{"compound": "Pd5TiZr2", "space_group": "I4/mmm", "method": "DFT (PBEsol)", "formation enthalpy [eV/atom]": -0.71}
{"compound": "Ga2MgTi2", "space_group": "P4/mbm", "method": "DFT (PBEsol)", "formation enthalpy [eV/atom]": -0.35}
{"compound": "Pd5Ni", "space_group": "R32", "method": "MACE-MPA-0 (machine-learned potential)", "formation enthalpy [eV/atom]": 0.05}
{"compound": "Pt3NiAl4", "space_group": "P4/mmm", "method": "optB88-vdW", "formation enthalpy [eV/atom]": -0.86}
{"compound": "HfO4V", "space_group": "P21/c", "method": "DFT (r2SCAN)", "formation enthalpy [eV/atom]": -3.12}
{"compound": "AlNi5", "space_group": "P-62m", "method": "DFT-LDA", "remark": "doubtful: it includes the strain energy of another functional's geometry", "formation enthalpy [eV/atom]": -0.29}
{"compound": "Al6O2SSe6", "space_group": "Imm2", "method": "hybrid DFT (HSE06)", "formation enthalpy [eV/atom]": -1.41}
{"compound": "CeAgAs2", "space_group": "P4/nmm", "method": "MACE-MPA-0 (machine-learned potential)", "formation enthalpy [eV/atom]": -0.79}
{"compound": "MgSiTe4Tl2", "space_group": "I-42m", "method": "DFT-LDA", "formation enthalpy [eV/atom]": -0.34}
{"compound": "Cl6CsNaRbY", "space_group": "F-43m", "method": "DFT (PBEsol)", "formation enthalpy [eV/atom]": -2.17}
{"compound": "ordered Hf0.75Zr0.25Cl2", "space_group": "Cm", "method": "r2SCAN+D3(BJ)", "formation enthalpy [eV/atom]": -1.91}
{"compound": "Sn4Cd3HgS8", "space_group": "P-3m1", "method": "DFT (PBEsol)", "formation enthalpy [eV/atom]": -0.21}